DFT results

[r2SCAN+rVV10] Cu₂ZnGeTeS₃ (P1, triclinic) (remark: the crystal is unstable): negative of the reaction energy for O₂ uptake = 7.43 eV per molecule